Simulation summary

With DFT-r2SCAN, we obtain for CoGe₂ (space group #58) a Co–Ge nearest-neighbor distance of 2.37 Å.
With DFT-r2SCAN, we obtain for LaBO₃ (space group #63) a B–O nearest-neighbor distance of 1.45 Å and a La–O nearest-neighbor distance of 2.44 Å.
With r²SCAN+rVV10, we obtain for Ba6Sb2P (space group P21/c) a Ba–P nearest-neighbor distance of 3.04 Å and a Ba–Sb nearest-neighbor distance of 3.50 Å.
With DFT-r2SCAN, we obtain for CsRe3O6F10 (space group P-1) a Re–O nearest-neighbor distance of 1.67 Å, a Re–F nearest-neighbor distance of 1.85 Å and a Cs–F nearest-neighbor distance of 3.11 Å.
Calculations on Y₂Br₂F (space group #12) with r²SCAN+rVV10 yield an Y–F nearest-neighbor distance of 2.25 Å and an Y–Br nearest-neighbor distance of 2.91 Å.
Calculations on PdAu6 (space group R-3m) with DFT-r2SCAN yield a dNN(Au–Au) of 2.79 Å and a Pd–Au nearest-neighbor distance of 2.80 Å.
Calculations on Ca6P3N (space group R-3) with r²SCAN+rVV10 yield a Ca–N nearest-neighbor distance of 2.44 Å and a Ca–P nearest-neighbor distance of 2.82 Å.
With r²SCAN+rVV10, we obtain for C₁₃H₁₁BrN₂O₃S (space group #4) a H–N nearest-neighbor distance of 1.02 Å, a H–O nearest-neighbor distance of 1.02 Å, a C–H nearest-neighbor distance of 1.08 Å, a C–N nearest-neighbor distance of 1.29 Å, a C–O nearest-neighbor distance of 1.34 Å and a dNN(C–C) of 1.38 Å.